{"compound": "Si dangling bond (backed by three N) with added Cl near the interface of SiO2 on Si3N4", "system": "6.8 Å into the amorphous Si3N4 from interface 1", "method": "TASK", "remark": "one site in one model; one charge is only metastable; the glass itself may hold the carrier; a lower structure may be missing; the same calculation in HSE06 missed its lab check", "thermodynamic transition level ε(+1/0) relative to the valence band maximum of amorphous Si3N4 [eV]": -0.32}